First-principles data

Calculations on a P_C-Be_Si pair in 4H-SiC (4H polytype, charge 0, spin 1/2, on the hexagonal site of Si and the quasi-cubic site of C, about C1 symmetry, nucleus: C with 4 Si at 1.88 to 1.90 Å, 5.97 Å from the atom with the most spin) with DD-PBE0 on HSE06 geometries yield an isotropic ¹³C hyperfine coupling constant of 9.76 MHz, an axial component b of the carbon-13 hyperfine tensor (A∥ = a + 2b) of 4.52 MHz and a site spin magnetisation (Voronoi-cell integration) of 0.042 electrons. Calculations on a V_C-Mg_C pair in cubic diamond (C) (charge -3, spin 1/2, about Ci symmetry, nucleus: C with 3 C at 1.49 to 1.51 Å and 1 Mg at 2.06 Å, 2.75 Å from the atom with the most spin, mean of 2 alike) with DD-PBE0 on HSE06 geometries yield an isotropic ¹³C hyperfine coupling constant of 65.9 MHz, an axial component b of the carbon-13 hyperfine tensor (A∥ = a + 2b) of 19.4 MHz and a site spin magnetisation (Voronoi-cell integration) of 0.168 electrons.